crystal & case & method & remark & result \\
\hline
clean (100) surface of TiN & reaction [C6H5S]* + Mo(CO)6 → [C6H5S]Mo(CO)5* + CO at a full inhibitor layer of benzenethiol (bound by PhSH → C6H5S* + ½ H2; 2.8 per nm²), cell footprint 1.78 nm² & rev-vdW-DF2//r2SCAN+rVV10 & not checked against measurements; an unconfirmed saddle; its electronic state is in doubt & Ea from the adsorbed state 1.24 eV \\
bare (110) face of tungsten & reaction MoCl5 → MoCl4* + Cl* at a full inhibitor layer of butylsilane (bound by SiH3(nBu) → SiC4H11* + ½ H2; 4.7 per nm²), cell footprint 1.48 nm² & optB88-vdW//r2SCAN+rVV10 & not checked against measurements; other bonds change too; the inhibitors move aside, over an unknown barrier; the top is only an upper limit; the top may be a constrained point on the way into the layer & inhibitor-induced shift in transition-state energy (inhibited minus uninhibited surface, each at its best site) 5.66 eV \\
bare (0001) face of ruthenium & reaction Ru(acac)3 → Ru(acac)2* + acac* (Ru(acac)3 = tris(acetylacetonato)ruthenium) at a full inhibitor layer of acetic acid (bound by AcOH → C2H3O2* + ½ H2; 7.6 per nm²), less one molecule per cell,, at a gas pressure of 10 Pa, in a 1.57 nm² simulation cell & transition-state theory on r2SCAN+rVV10 & not checked against measurements; a surface atom is drawn up, over an unknown barrier; from a constrained structure, not a true saddle; with estimated vibrations & log10 of the pre-exponential factor for the reaction from the adsorbed state in s⁻¹ at 250 °C 8.6; log10 of the rate constant from the adsorbed state in s⁻¹ at 250 °C -51.4 \\
bare (111) face of copper & reaction Co(CO)3(NO) → Co(CO)2(NO)* + CO* at a full inhibitor layer of butanethiol (bound by BuSH → C4H9S* + ½ H2; 6.1 per nm²), less one molecule per cell,, at a gas pressure of 10 Pa, in a 1.48 nm² simulation cell & transition-state theory on r2SCAN+rVV10 & not checked against measurements; from a constrained structure, not a true saddle; the inhibitors move aside, over an unknown barrier; the top may be a constrained point on the way into the layer; with estimated vibrations & log10 of the pre-exponential factor for the reaction from the adsorbed state in s⁻¹ at 250 °C 12.1; log10 of the rate constant from the adsorbed state in s⁻¹ at 250 °C -1.6 \\
amorphous HfO2 with 6.7 OH per nm² & reaction O-H* + Hf(MeCp)2Me2 → O-Hf(MeCp)Me2* + MeCpH (Hf(MeCp)2Me2 = dimethylbis(methylcyclopentadienyl)hafnium) at a full inhibitor layer of acetylacetone (enol) (bound by Hacac + OH* → C5H7O2* + H2O; 3.3 per nm²), 1.19 nm² cell, gas at 10 Pa & transition-state theory on rev-vdW-DF2//r2SCAN+rVV10 & not checked against measurements; from a constrained structure, not a true saddle; one patch of a glass that a learned potential made; with estimated vibrations & log10 of the rate constant from the adsorbed state in s⁻¹ at 250 °C -34.7 \\
amorphous SiO2 after drying, with exposed, strained Si and a free OH coverage of 1.4 per nm² & reaction O-H* + Ru(tmm)(CO)3 → O-Ru(CO)3(tmm·H)* (Ru(tmm)(CO)3 = tricarbonyl(trimethylenemethane)ruthenium) at a full inhibitor layer of (dimethylamino)trimethylsilane (bound by SiMe3(NMe2) → SiC3H9* + C2H6N*; 0.7 per nm²), cell footprint 1.45 nm² & rev-vdW-DF2//r2SCAN+rVV10 & not checked against measurements; one patch of a glass that a learned potential made; the slab has a lower form & transition-state energy referenced to the reactants at infinite separation 0.50 eV; Ea from the adsorbed state 1.09 eV; inhibitor-induced shift in transition-state energy (inhibited minus uninhibited surface, each at its best site) 0.23 eV; energy change of reaction from isolated reactants to adsorbed products -0.66 eV \\
bare (110) face of molybdenum & reaction MoF6 → MoF4* + F* + F* at a full inhibitor layer of ethanol (bound by EtOH → C2H5O* + ½ H2; 5.9 per nm²), less one molecule per cell,, at a gas pressure of 10 Pa, in a 1.54 nm² simulation cell & transition-state theory on rev-vdW-DF2//r2SCAN+rVV10 & not checked against measurements; the inhibitors move aside, over an unknown barrier; the product can fall back, so it assumes a further step that takes 1 s; the reference layer relaxed to a lower form; with estimated vibrations & log10 of the site-normalized net reaction rate in s⁻¹ at 250 °C, with competing channels neglected 2.3; log10 of the site-normalized net reaction rate in s⁻¹ at 400 °C, with competing channels neglected 1.8; log10 of the site-normalized net reaction rate in s⁻¹ at 550 °C, with competing channels neglected 1.4 \\
amorphous Al2O3 with 7.2 OH per nm² & reaction MoCl5 → MoCl4* + Cl* at a full inhibitor layer of (dimethylamino)dimethyl(3,3,3-trifluoropropyl)silane (bound by SiMe2(C2H4CF3)(NMe2) + H* → SiC5H10F3* + C2H7N; 1.8 per nm²), 1.11 nm² cell, gas at 10 Pa & transition-state theory on r2SCAN+rVV10 & not checked against measurements; an unconfirmed saddle; one patch of a glass that a learned potential made; other bonds change too; the slab has a lower form; with estimated vibrations & activation energy of the reaction from the adsorbed state, from the local Arrhenius slope at 400 °C 0.89 eV; log10 of the rate constant from the adsorbed state in s⁻¹ at 400 °C 6.5; log10 of the gross forward rate per site in s⁻¹ at 400 °C, not corrected for the reverse reaction -2.7 \\
a-Si3N4 slab terminated by NH2 (4.3 nm⁻²) and NH (4.3 nm⁻²) & dicobalt hexacarbonyl tert-butylacetylene adsorbed, at a gas pressure of 10 Pa, in a 1.16 nm² simulation cell & transition-state theory on rev-vdW-DF2//r2SCAN+rVV10 & not checked against measurements; a lower, reacted state exists; one patch of a glass that a learned potential made; the slab has a lower form & log10 of the equilibrium site occupancy (fraction of sites) by the intact molecule at 250 °C, neglecting reactions -7.8 \\